DFT results

r2SCAN ΔSCF run on amorphous InGaZnO₄ quenched at 3 K/ps, metal atom (of those within 4 Å) whose 1s level changes most at an O vacancy (charge +2) (remark: not checked against measurements; a learned potential made the glass; without the cell's charged background, about 0.2 eV higher per unit of positive charge; some sites include a lasting rearrangement of the glass) finished: Zn 2p XPS binding-energy shift from the element's average in the defect-free film (lowest of 11 sites occupied by Zn) = 0.27 eV, XPS binding-energy shift of Zn 2p from the zinc average in the defect-free film (highest value among 11 sites where the probed atom is Zn) = 1.18 eV, Zn 2p ⟨ΔE_b⟩ over the 4 sites with bonds to 3 O (zero at the mean Zn binding energy of the film without defects) = 1.01 eV, Zn 2p ⟨ΔE_b⟩ over the 7 sites with bonds to 4 O (zero at the mean Zn binding energy of the film without defects) = 0.57 eV